DFT results

NaEuAg2In4 [Amm2, orthorhombic] was studied in r2SCAN meta-GGA, where its net magnetization equals 0.9 Bohr magnetons per atom.
Within r2SCAN meta-GGA, FeAlB [Pmma] is found to have a net magnetization of 0.2 Bohr magnetons per atom.